| formula | space group | case | functional | remark | result |
|---|---|---|---|---|---|
| wurtzite gallium(III) nitride | P63mc, no. 186 | Fe_{Ga}-Si_{Ga} pair, charge 0, C1 symmetry, local vibrational mode: the 2nd highest of 8, mainly a stretch of N-Si | r2SCAN meta-GGA | may lie within the host's longitudinal optical band | proportion of the vibrational mode's kinetic energy carried by an N neighbour 1.79 Å away from the Si of the defect (greater share of 2 such neighbours) 0.49; fraction of the mode's kinetic energy localized on the defect's Si atom 0.21; fractional contribution to the mode's kinetic energy from the smaller contributor of 2 nitrogen atoms 1.79 Å from the defect's silicon 0.05; angle of the mode eigenvector to the crystallographic c axis at the defect's silicon atom 82 deg |
| cubic indium(III) phosphide | F-43m, no. 216 | Mg_{In}-H_{i} pair, charge 0, C3v symmetry, local vibrational mode: the 7th highest of 8, in a phonon gap | r2SCAN meta-GGA | the cell may be too small | fractional contribution to the mode kinetic energy from a P neighbour 1.41 Å away from the H of the defect 0.71; fraction of the mode's kinetic energy localized on the defect's Mg atom 0.15; kinetic energy fraction of the mode localized on an In atom near the defect 0.04; fraction of the mode's kinetic energy localized on the defect's H atom 0.02 |
| 4H-SiC | P63mc | Ti on Si's site next to interstitial N, 4H polytype, charge 0, Cs symmetry, local vibrational mode: the highest of 2, mainly a stretch of C-N | r2SCAN meta-GGA | - | fraction of the mode's kinetic energy localized on the defect's N atom 0.55; fractional contribution to the mode kinetic energy from a C neighbour 1.34 Å away from the N of the defect 0.42; angle of the mode eigenvector to the crystallographic c axis at the defect's nitrogen atom 83 deg |